Calculated properties

- SiH$_3$(NiPr$_2$) adsorbed on the bare (110) facet of Ta, not dissociated, surface concentration 0.81E14 cm-2: rev-vdW-DF2 (remark: at best metastable, as a reacted form is lower in r2SCAN+rVV10) d$_{min}$(Si_ads-Ta_surf) 2.63 Å